{"formula": "Hf2ZrTiO8", "sg": "P-42m", "xc": "GGA-PBE", "remark": "doubtful: the cell and its end members may not have kept one structure", "energy of mixing from HfZrO4 and HfTiO4 in the Pban structure [meV/atom]": -7.548}